First-principles data

Au2SrAs4 in Fddd, no. 70 by r2SCAN+rVV10 -> gold electric field gradient (Vzz) -64.5 ×10²¹ V/m², gold electric field gradient (EFG) asymmetry parameter 0.15